## LaY5Bi6 in C2/m
DFT (PBEsol) results
formation energy from the elements: -0.97 eV atom⁻¹

## SnGe5S3Te3 in Cm
N12 results
remark: doubtful: it includes the strain energy of another functional's geometry
formation energy from the elements: -0.12 eV atom⁻¹

## WHfO4 in P2_13
AM05 results
remark: doubtful: it includes the strain energy of another functional's geometry
formation energy from the elements: -2.18 eV atom⁻¹

## Sr2Ni3 in P-3m1
MS-B86bl results
formation energy from the elements: -0.02 eV atom⁻¹

## Li2HgBr4 in Aem2
mBEEF results
remark: doubtful: it includes the strain energy of another functional's geometry
formation energy from the elements: -1.28 eV atom⁻¹

## LiAgGaBO4 in I-4
DFT (r2SCAN) results
formation energy from the elements: -1.93 eV atom⁻¹

## WPtS3Te in P3m1
DFT-LDA results
remark: doubtful: it includes the strain energy of another functional's geometry
formation energy from the elements: -0.40 eV atom⁻¹

## Sn2ZnBi2 in I4/mmm
DFT (PBEsol) results
formation energy from the elements: 0.23 eV atom⁻¹

## La3Pd2Ge2 in Immm
PET-OMat-S (machine-learned potential) results
formation energy from the elements: -0.85 eV atom⁻¹

## Mo3Rh2Ni in P-6m2
hybrid DFT (HSE06) results
remark: doubtful: the reference from which the result counts may be unsound
formation energy from the elements: 0.06 eV atom⁻¹

## Co4Pt3 in Imm2
PET-OMat-S (machine-learned potential) results
formation energy from the elements: -0.06 eV atom⁻¹

## ordered Si0.75Ge0.25O2 in I-42m
rev-vdW-DF2 results
formation energy from the elements: -2.43 eV atom⁻¹

## Co2Pt5Ni3Si5 in R3m
DFT (r2SCAN) results
formation energy from the elements: -0.16 eV atom⁻¹

## Ta2VPd12 in I4/m
DFT (PBEsol) results
formation energy from the elements: -0.35 eV atom⁻¹

## Na2SiSe3 in P2_1/c
MACE-MPA-0 (machine-learned potential) results
formation energy from the elements: -0.87 eV atom⁻¹

## Dy5Mn9As7 in P-6
DFT (PBE) results
formation energy from the elements: -0.62 eV atom⁻¹

## GeV2C2Sn in I-4m2
hybrid DFT (HSE06) results
formation energy from the elements: 0.52 eV atom⁻¹

## C14H18Ag2Cl4N2 in C2/m
optB88-vdW results
remark: doubtful: it includes the strain energy of another functional's geometry
formation energy from the elements: -0.17 eV atom⁻¹

## Cu6In2BiSb in P-6m2
vdW-DF results
remark: doubtful: it includes the strain energy of another functional's geometry
formation energy from the elements: 0.30 eV atom⁻¹

## C54H58Sn2 in P-1
DFT-LDA results
remark: doubtful: it includes the strain energy of another functional's geometry
formation energy from the elements: -0.03 eV atom⁻¹

## Pt6InGe in Fmmm
DFT (PBEsol) results
formation energy from the elements: -0.18 eV atom⁻¹

## RuPt2PdSi4 in Pm
DFT (PBEsol) results
formation energy from the elements: -0.73 eV atom⁻¹

## CsCdCO3H in P-6m2
SevenNet-0+D3(BJ) (machine-learned potential) results
remark: doubtful: it relaxed to a cell whose proportions differ from the given one's by over 8%
formation energy from the elements: -1.12 eV atom⁻¹

## InIrLi2 in I4/mmm
LAK results
remark: doubtful: it includes the strain energy of another functional's geometry
formation energy from the elements: -0.24 eV atom⁻¹